Calculated properties

Formula & Symmetry & Theory & Refractive index at 589 nm & Refractive index at 193 nm & Extinction coefficient at 193 nm \\
\hline
Mo$_{3}$CrAl$_{2}$C$_{2}$ & P3m1, no. 156 & GGA-PBEsol & 3.247 & 2.013 & 2.848 \\